First-principles data

Ti5Co6Zn intermetallic [Immm, orthorhombic], (001) face, 12.4 Å film | r²SCAN (remark: doubtful) | magnetization M 0.22 μ_B/atom
CrSb3S8 [R-3m] | r2SCAN+rVV10+SOC | magnetization M 0.16 μ_B/atom
lanthanum iron nickel oxide La4FeNiO8 [C2/m, monoclinic] | N12 | magnetization M 0.26 μ_B/atom
Fe3Co5 intermetallic [P3m1, trigonal], (11-20) face, 3.7 Å film | HSE | magnetization M 2.38 μ_B/atom
Fe4Pt2Pd3 intermetallic [C2/m, monoclinic] | HSE12s | magnetization M 1.66 μ_B/atom
Y2Co2Ga intermetallic [P4/mbm, tetragonal] | GGA-PBEsol | magnetization M 0.13 μ_B/atom
barium calcium iron nitride BaCaFeN2 [C2/m, monoclinic] | r²SCAN (remark: not the ground state) | magnetization M 0.60 μ_B/atom
InMnI3, (110) film, about 8 Å thick (on the ordered crystal's own axes) | GGA-PBEsol (remark: not the ground state) | magnetization M 1.00 μ_B/atom
NbCrCN [R3m, rhombohedral], (11-20) face, 7.6 Å film | r²SCAN | magnetization M 0.76 μ_B/atom
Ti3FeIr2 intermetallic [P4/mmm, tetragonal], (110) face, 6.2 Å film | r²SCAN | magnetization M 0.31 μ_B/atom
gadolinium bismuth oxide GdBiO4 [P21/c, monoclinic], (001) face, 7.7 Å film | HSE | magnetization M 1.17 μ_B/atom
FeRh4AuGa2 intermetallic [P4/mmm, tetragonal] | r²SCAN (remark: doubtful: it relaxed to a cell whose proportions differ from the given one's by over 8%) | magnetization M 0.63 μ_B/atom
NiCu2GeO5 [C2/m, monoclinic] | r²SCAN | magnetization M 0.44 μ_B/atom
gadolinium niobium oxide GdNbO4 [C2/c, monoclinic], (110) face, 4.8 Å film | HSE | magnetization M 1.17 μ_B/atom
Re3Fe3Ga2 intermetallic [Pmmm, orthorhombic] | GGA-PBEsol | magnetization M 0.75 μ_B/atom
manganese gallium selenide Mn2Ga2Se5 [P-3m1, trigonal], 2D slab, 1 layer | r2SCAN+SOC (remark: not the ground state) | magnetization M 1.11 μ_B/atom
Fe4RuCoAl6 intermetallic [Cmmm, orthorhombic] | GGA-PBEsol | magnetization M 0.26 μ_B/atom
FePt2Au intermetallic [R-3m, rhombohedral], (11-20) face, 4.1 Å film | r²SCAN | magnetization M 1.10 μ_B/atom
Mn2CoAl2B2 [Cmmm] | GGA-PBEsol | magnetization M 0.13 μ_B/atom
HfCoNiGa [F-43m], (110) surface, 8.5 Å film | GGA-PBEsol | magnetization M 0.00 μ_B/atom
strontium vanadium cobalt phosphide SrVCoP2 [I-4m2, tetragonal], (100) face, 5.7 Å film | GGA-PBEsol | magnetization M 0.32 μ_B/atom
WCr2, (001) film, about 13 Å thick, with V for the outermost Cr | r²SCAN (remark: doubtful) | magnetization M 0.41 μ_B/atom
1T-NiLi2O2, (0001) face, 9.9 Å film | r²SCAN | magnetization M 0.40 μ_B/atom
Mg2CuAs2O8 [P-1], (001) surface, 18.6 Å film | r²SCAN | magnetization M 0.08 μ_B/atom
MnPd4Cu4 intermetallic, (110)-oriented film, about 11 Å thick (on the ordered crystal's own axes), with Au for the outermost Cu | HSE | magnetization M 0.53 μ_B/atom
calcium manganese iron carbide Ca2Mn3FeC4 [C2, monoclinic] | r²SCAN (remark: doubtful) | magnetization M 0.16 μ_B/atom
copper manganese telluride Cu4MnTe4 [I-42m, tetragonal], (001) face, 5.9 Å film | PBEsol+SOC | magnetization M 0.37 μ_B/atom
Nb5Cr4Fe intermetallic [P4/mmm, tetragonal] | r2SCAN+rVV10 | magnetization M 0.30 μ_B/atom
Ti5RhCo4 intermetallic [P4/mmm, tetragonal] | r²SCAN | magnetization M 0.43 μ_B/atom
SrCo2Ga2 [P4/nmm], (100) surface, 6.2 Å film | GGA-PBEsol | magnetization M 0.19 μ_B/atom
VFe2Pt2 intermetallic [C2/m, monoclinic] | r²SCAN (remark: doubtful) | magnetization M 0.90 μ_B/atom
Fe3Ga2 [R-3m], (11-20) surface, 8.1 Å film | LDA | magnetization M 1.24 μ_B/atom